First-principles data

| Crystal | Symmetry | System | Functional | Remark | Smallest-magnitude principal component of the indium-115 hyperfine interaction [MHz] | A(¹¹⁵In) principal value (second largest in magnitude) [MHz] | ¹¹⁵In HFC tensor principal value of greatest magnitude [MHz] |
|---|---|---|---|---|---|---|---|
| zinc-blende indium(III) phosphide | - | P_In, charge +1, spin 1/2, about C3v symmetry, nucleus: In with 4 P at 2.54 to 2.61 Å, 6.44 Å from the atom with the most spin, mean of 3 alike | HSE06 hybrid DFT | its structure isn't quite that of the measured centre; the isotropic part lacks core polarization | 91.8 | 93.9 | 109 |
| bixbyite indium(III) oxide | Ia-3 | Se_O, charge +1, spin 1/2, about C1 symmetry, nucleus: In with 5 O at 2.09 to 2.24 Å and 1 Se at 2.90 Å, 2.9 Å from the atom with the most spin | HSE06 hybrid DFT | this charge is never the stable one; the isotropic part lacks core polarization | 28.7 | 29.9 | 67.3 |